Computed values

[r2SCAN meta-GGA] (010)-oriented Sr₃In₅ surface (Cmcm), terminated by 2 Sr, with 2 In beneath: outward displacement of the outermost Sr atoms relative to the slab centre = -0.02 angstrom
[r2SCAN meta-GGA] (101)-oriented AgCd₂AlS₄ surface (I-42m), terminated by half a plane of Ag, with S beneath: outward displacement of the outermost Ag atoms relative to the slab centre = -1.01 angstrom
[r2SCAN meta-GGA] (11-1)-oriented AgOF surface (P-1), AgOF-terminated, with AgOF beneath: outward displacement of the outermost Ag atoms relative to the slab centre = -0.07 angstrom, outward displacement of the outermost F atoms relative to the slab centre = -0.01 angstrom, outward displacement of the outermost O atoms relative to the slab centre = 0.29 angstrom
[r2SCAN meta-GGA] (100)-oriented CsCl-type RhIn surface (Pm-3m), terminated by half a plane of In, with Rh beneath: outward displacement of the outermost In atoms relative to the slab centre = -0.20 angstrom
[r2SCAN meta-GGA] Ba(OH)Br (barium hydroxybromide) (Pnma), (100) surface plane, Br-terminated, with O beneath: outward displacement of the outermost Br atoms relative to the slab centre = -0.17 angstrom
[r2SCAN meta-GGA] (001)-oriented Cu₂AuPS₄ surface (I-42m), terminated by half a plane of Cu, with 2 S beneath: outward displacement of the outermost Cu atoms relative to the slab centre = -1.00 angstrom
[r2SCAN meta-GGA] CaNb2O4 (Pbcm), (010) surface, ending in Ca over 4 O: outward displacement of the outermost Ca atoms relative to the slab centre = -0.24 angstrom
[r2SCAN meta-GGA] (110)-oriented SmRh₃C surface (Pm-3m), terminated by half a plane of Rh, with SmRhC beneath: outward displacement of the outermost Rh atoms relative to the slab centre = -0.23 angstrom
[r2SCAN+U] (001)-oriented AgCoF₅ surface (C2/c), terminated by half a plane of F, with F and F beneath: outward displacement of the outermost F atoms relative to the slab centre = -0.16 angstrom
[r2SCAN meta-GGA] KAuO₂ (potassium aurate) (Pmmm), (011) surface plane, O-terminated, with KAu beneath: outward displacement of the outermost O atoms relative to the slab centre = -0.24 angstrom
[r2SCAN+rVV10] ZrS3 (Cmcm), (130) surface, ending in S over S and ZrS: outward displacement of the outermost S atoms relative to the slab centre = 0.03 angstrom
[r2SCAN meta-GGA] Th3Si2 (P4/mbm), (201) surface, ending in Si over Th: outward displacement of the outermost Si atoms relative to the slab centre = -0.17 angstrom
[r2SCAN meta-GGA] LaMnCuGe2 (I-4m2), (001) surface, ending in half a plane of La over Ge: outward displacement of the outermost La atoms relative to the slab centre = -0.36 angstrom
[r2SCAN meta-GGA] (100)-oriented LaMnSiN surface (P4/nmm), LaMnSiN-terminated, with LaMnSiN beneath: outward displacement of the outermost La atoms relative to the slab centre = -0.16 angstrom, outward displacement of the outermost Mn atoms relative to the slab centre = 0.06 angstrom, outward displacement of the outermost Si atoms relative to the slab centre = 0.13 angstrom, outward displacement of the outermost N atoms relative to the slab centre = -0.30 angstrom
[r2SCAN meta-GGA] (100)-oriented K₂Cu(CO₃)₂ surface (Fdd2), O-terminated, with KCO, O and Cu beneath: outward displacement of the outermost O atoms relative to the slab centre = 0.00 angstrom
[r2SCAN meta-GGA] LaMg4Rh (Pmma), (101) surface, ending in half a plane of Mg over La: outward displacement of the outermost Mg atoms relative to the slab centre = -0.23 angstrom
[r2SCAN meta-GGA] Ag₂S₂O₇ (silver pyrosulfate) (P-1), (001) surface plane, O-terminated, with Ag beneath: outward displacement of the outermost O atoms relative to the slab centre = -0.02 angstrom
[r2SCAN meta-GGA] (111)-oriented Heusler LiRhGa₂ surface, terminated by half a plane of Li, with Ga beneath: outward displacement of the outermost Li atoms relative to the slab centre = 0.05 angstrom
[r2SCAN+U] (101)-oriented BaV₄O₉ surface (P2/c), terminated by half a plane of BaO₅, with 2 O beneath: outward displacement of the outermost Ba atoms relative to the slab centre = -0.30 angstrom
[r2SCAN meta-GGA] ScMn6Ge6 (P6/mmm), (0001) surface, ending in half a plane of Ge over Ge: outward displacement of the outermost Ge atoms relative to the slab centre = 0.07 angstrom
[r2SCAN+rVV10] LaTe₂ (lanthanum ditelluride) (P4/nmm), (001) surface plane, Te-terminated, with La beneath: outward displacement of the outermost Te atoms relative to the slab centre = 0.09 angstrom
[r2SCAN+rVV10] (100)-oriented HgSn₃SbP surface (P2₁/m), Hg-terminated, with Sn and SnSb beneath: outward displacement of the outermost Hg atoms relative to the slab centre = -0.11 angstrom
[r2SCAN meta-GGA] rutile SnO2 (P42/mnm), (100) surface, ending in O over Sn: outward displacement of the outermost O atoms relative to the slab centre = 0.14 angstrom
[r2SCAN meta-GGA] Cu₃Si (tricopper silicide) (I4/mmm), (101) surface plane, terminated by half a plane of Cu, with Cu, Cu and Si beneath: outward displacement of the outermost Cu atoms relative to the slab centre = -0.58 angstrom
[r2SCAN meta-GGA] YZnSn (P63/mmc), (10-14) surface, ending in Zn over Sn: outward displacement of the outermost Zn atoms relative to the slab centre = -0.51 angstrom
[r2SCAN meta-GGA] YRuO4 (P21/c), (001) surface, ending in RuO over O: outward displacement of the outermost O atoms relative to the slab centre = 0.29 angstrom, outward displacement of the outermost Ru atoms relative to the slab centre = -0.20 angstrom
[r2SCAN+rVV10] (001)-oriented AgCd₂InSe₄ surface (I-42m), terminated by half a plane of Cd, with 2 Se beneath: outward displacement of the outermost Cd atoms relative to the slab centre = -1.40 angstrom
[r2SCAN meta-GGA] (12-2)-oriented K₆Pb₂O₅ surface (P-1), O-terminated, with K₆Pb₂O₄ beneath: outward displacement of the outermost O atoms relative to the slab centre = -0.29 angstrom
[r2SCAN meta-GGA] (111)-oriented B2 YMg surface, terminated by half a plane of Mg, with Y beneath: outward displacement of the outermost Mg atoms relative to the slab centre = -0.27 angstrom
[r2SCAN meta-GGA] Ni3Si (Pm-3m), (110) surface, ending in half a plane of NiSi over 2 Ni: outward displacement of the outermost Ni atoms relative to the slab centre = -0.07 angstrom, outward displacement of the outermost Si atoms relative to the slab centre = -0.20 angstrom
[r2SCAN meta-GGA] (10-1)-oriented Cs₂RbCo(CN)₆ surface (P2₁/c), terminated by N (out of CN₂), with CN (out of CN₂) and N beneath: outward displacement of the outermost N atoms relative to the slab centre = -0.26 angstrom
[r2SCAN meta-GGA] SrSeO₃ (strontium selenite) (P2₁/m), (010) surface plane, O-terminated, with SrSeO beneath: outward displacement of the outermost O atoms relative to the slab centre = -0.23 angstrom